Computed values

- Sr<sub>2</sub>Ru<sub>3</sub>O<sub>8</sub> (space group #12), (1 1 0)-oriented surface, 16.2-Å-thick slab: r2SCAN surface energy per unit area 0.96 J m⁻²
- Sc<sub>2</sub>CoIn (space group #123): PBEsol lowest q = 0 optical phonon frequency ν<sub>opt</sub> (minus sign if imaginary) 106.4 cm⁻¹
- IrRhZnSn (space group F-43m), (110) surface, 8.8 Å film: r2SCAN density of states within about 0.2 eV of the Fermi energy 0.541 states/eV per atom
- V<sub>2</sub>W (space group #139), Ti<sub>V</sub> center, sublattice concentration 1/18: r2SCAN substitution energy 0.33 eV
- CoNi<sub>2</sub>AgAl<sub>4</sub> (space group #123), neutral Ni<sub>Ag</sub> center, 32 atoms per supercell: PBEsol (remark: doubtful) net spin magnetisation per cell 1.754 μ_B
- Mg<sub>2</sub>FeRh<sub>4</sub>Ge (space group #123), neutral V<sub>Ge</sub> center, 32 atoms per supercell: PBEsol density of states within about 0.4 eV of the Fermi energy 0.504 states/eV per atom, spin polarization near E<sub>F</sub> 15.67 %, net spin magnetisation per cell 16.92 μ_B, maximum local spin moment 3.243 μ_B
- Sc<sub>2</sub>SnN (space group #194), neutral Sn<sub>i</sub> center, 32 atoms per supercell: LDA density of states within about 0.4 eV of the Fermi energy 0.394 states/eV per atom
- Sc5Al3 (space group P4/mmm): PBEsol density of states within about 0.2 eV of the Fermi energy 0.826 states/eV per atom, G<sub>VRH</sub> 47.01 GPa, Hill-averaged Young's modulus 116.3 GPa, c<sub>11</sub> 125.0 GPa, c<sub>12</sub> 29.15 GPa, c<sub>13</sub> 64.93 GPa
- ZrCr<sub>2</sub>Al<sub>4</sub> (space group #139): HSE06 density of states within about 0.2 eV of the Fermi energy 0.361 states/eV per atom
- LaIrIn<sub>4</sub> (space group #51), (0 0 1)-oriented surface, 22.3-Å-thick slab: r2SCAN+SOC electron work function 3.33 eV
- BaBiS<sub>2</sub>F (space group #129): HSE06 unit-cell parameter a 4.141 Å, c-axis lattice parameter 14.48 Å, crystal density 5.746 g/cm³, mean distance to the closest neighbouring atom 2.624 Å, minimum atomic pair distance r<sub>min</sub> 2.466 Å
- Pd<sub>6</sub>ZnSi (space group #139), (1 0 0)-oriented surface, 8.1-Å-thick slab: r2SCAN electron work function 4.85 eV
- Fr<sub>2</sub>RbSb (space group #194), (0001)-oriented surface, 18.0-Å-thick slab: HISS calculated smallest direct gap 0.723 eV
- Hf<sub>4</sub>ZnGa (space group #124), (1 0 1)-oriented surface, 8.1-Å-thick slab: rev-vdW-DF2 electron work function 3.95 eV
- LaCoIrGe<sub>2</sub> (space group #119): PET-OMat-S (machine-learned potential) lowest q = 0 optical phonon frequency ν<sub>opt</sub> (minus sign if imaginary) 105.3 cm⁻¹
- ordered Ta<sub>0.75</sub>Nb<sub>0.25</sub>Ir<sub>2</sub> (space group #1): r2SCAN mean nearest-neighbour (NN) distance of niobium for a coordination number of 12 2.809 Å
- orthorhombic indium monosulfide, Rh<sub>In</sub> center, Rh doping level: 12.5%: WC calculated HOMO-LUMO gap 0.000 eV
- FeRh2S4 (space group I41/amd), Cl substituting for S, 1 in 16: HSE06 net spin magnetisation per cell 14.99 μ_B, maximum local spin moment 3.138 μ_B
- TaCo (space group #63): HSE06 calculated bandgap energy 0.00 eV
- Zr<sub>2</sub>Rh<sub>2</sub>In (space group #127), (1 0 0)-oriented surface, 3.7-Å-thick slab: HSE06 calculated bandgap energy 0.00 eV
- WNi<sub>6</sub>Ga (space group #123), Si<sub>Ga</sub> center, sublattice concentration 1/4: r2SCAN unit-cell parameter a 3.562 Å, c-axis lattice parameter 7.104 Å, average distance from the impurity site to the 12 nearest atoms 2.489 Å, change in average atomic volume -0.606 %
- MgNi<sub>2</sub>As (space group #63), (0 1 0)-oriented surface, 4.8-Å-thick slab: PBEsol surface energy per unit area 1.16 J m⁻²
- Ba3Ge4 (space group Immm): r2SCAN density of states within about 0.2 eV of the Fermi energy 0.490 states/eV per atom
- TiWPt<sub>2</sub>Si<sub>4</sub> (space group #10): EV93 calculated bandgap energy 0.00 eV